1. LiNiAlGe (space group I4/mmm): r2SCAN meta-GGA mass per unit volume 5.34 g cm⁻³, crystal binding energy relative to isolated atoms 3.68 eV/atom, N(EF) 0.227 per eV per atom
2. AuF3 (space group Cmcm): r²SCAN+rVV10 mass per unit volume 5.76 g cm⁻³, crystal binding energy relative to isolated atoms 2.54 eV/atom [measured: AuF3 (hexagonal, P6122): density = 6.75 g/cm³ (298 K)]
3. LiBi3O4Br2 (space group Amm2): optB86b-vdW mass per unit volume 7.49 g cm⁻³, energy relative to competing phases -41 meV atom⁻¹
4. pseudobrookite-type trititanium pentoxide: r2SCAN meta-GGA mass per unit volume 4.02 g cm⁻³, energy relative to competing phases 5 meV atom⁻¹, N(EF) 0.33 per eV per atom [measured: Ti3O5 (β): density = 4.29 g/cm³]
5. Sb2O3 (space group Pnn2): DFT (PBE) mass per unit volume 5.40 g cm⁻³, energy relative to competing phases 116 meV atom⁻¹, crystal binding energy relative to isolated atoms 4.12 eV/atom [measured: Sb2O3 (phase not stated): cohesive energy = 4.14 eV per atom (heats of formation); Sb2O3 (valentinite, orthorhombic, Pccn): density = 5.8292 g/cm³ (X-ray)]
6. orthorhombic dichromium boride: DFT (PBE) mass per unit volume 6.76 g cm⁻³, energy relative to competing phases -2 meV atom⁻¹, crystal binding energy relative to isolated atoms 5.21 eV/atom, N(EF) 0.94 per eV per atom [measured: density = 6.53 g/cm³ (orthorhombic, calculated from the unit cell)]
7. K2HfO3 (space group P63/mcm): r2SCAN meta-GGA mass per unit volume 5.58 g cm⁻³, energy relative to competing phases -25 meV atom⁻¹, crystal binding energy relative to isolated atoms 5.49 eV/atom
8. Ta2BS2 (space group P-3m1): r2SCAN meta-GGA mass per unit volume 8.47 g cm⁻³, energy relative to competing phases 45 meV atom⁻¹, crystal binding energy relative to isolated atoms 6.66 eV/atom, N(EF) 0.26 per eV per atom
9. LiMnO3 (space group Cc): r2SCAN meta-GGA mass per unit volume 4.23 g cm⁻³, energy relative to competing phases 239 meV atom⁻¹, crystal binding energy relative to isolated atoms 4.40 eV/atom
10. KMn2O4 (space group P21/m): r2SCAN meta-GGA mass per unit volume 3.77 g cm⁻³, energy relative to competing phases -33 meV atom⁻¹, crystal binding energy relative to isolated atoms 4.76 eV/atom
11. LiCaF3 (space group Cmcm): r²SCAN+rVV10 mass per unit volume 2.99 g cm⁻³, energy relative to competing phases 52 meV atom⁻¹, crystal binding energy relative to isolated atoms 5.09 eV/atom
12. CaCo2RhB2 (space group Cmmm): r2SCAN meta-GGA mass per unit volume 6.86 g cm⁻³, energy relative to competing phases 55 meV atom⁻¹, crystal binding energy relative to isolated atoms 5.26 eV/atom, N(EF) 0.32 per eV per atom
13. GdNiSi2 (space group Cmcm): r²SCAN+rVV10 mass per unit volume 6.95 g cm⁻³, energy relative to competing phases -33 meV atom⁻¹, crystal binding energy relative to isolated atoms 5.58 eV/atom, N(EF) 0.36 per eV per atom
14. K2CoSnO4 (space group I-4): r²SCAN+U mass per unit volume 4.04 g cm⁻³, energy relative to competing phases 27 meV atom⁻¹
15. HfV2S4 (space group C2/m): r2SCAN meta-GGA mass per unit volume 5.25 g cm⁻³, energy relative to competing phases 59 meV atom⁻¹, crystal binding energy relative to isolated atoms 5.40 eV/atom
16. KAlO2 (potassium aluminate) (space group I-42d): r2SCAN meta-GGA mass per unit volume 2.84 g cm⁻³, crystal binding energy relative to isolated atoms 5.34 eV/atom
17. TlMn2F5 (space group Imm2): r²SCAN+U mass per unit volume 5.05 g cm⁻³, energy relative to competing phases 123 meV atom⁻¹
18. TmCuAl (space group P-62m): r2SCAN meta-GGA mass per unit volume 7.91 g cm⁻³, energy relative to competing phases -69 meV atom⁻¹, N(EF) 0.56 per eV per atom
19. Cs6PtSeI2 (space group P4/nmm): r²SCAN+rVV10 mass per unit volume 4.74 g cm⁻³, energy relative to competing phases 55 meV atom⁻¹, crystal binding energy relative to isolated atoms 2.74 eV/atom
20. Be4Cr3O13 (space group P-43m): r²SCAN+U mass per unit volume 1.67 g cm⁻³, energy relative to competing phases 140 meV atom⁻¹
21. RbSbCl6 (rubidium hexachloroantimonate(V)) (space group P42/mcm): DFT (PBE) mass per unit volume 2.43 g cm⁻³, energy relative to competing phases 52 meV atom⁻¹, crystal binding energy relative to isolated atoms 2.56 eV/atom
22. LiSrVO4 (lithium strontium vanadate) (space group P21): r²SCAN+rVV10 mass per unit volume 3.73 g cm⁻³, energy relative to competing phases 67 meV atom⁻¹, crystal binding energy relative to isolated atoms 5.72 eV/atom
23. SrZnSbAs (space group Pnma): r2SCAN meta-GGA mass per unit volume 5.71 g cm⁻³, energy relative to competing phases 35 meV atom⁻¹, crystal binding energy relative to isolated atoms 2.95 eV/atom, N(EF) 0.042 per eV per atom
24. Re6BeB2 (space group P6222): r2SCAN meta-GGA mass per unit volume 18.16 g cm⁻³, energy relative to competing phases 5 meV atom⁻¹, crystal binding energy relative to isolated atoms 7.10 eV/atom, N(EF) 0.42 per eV per atom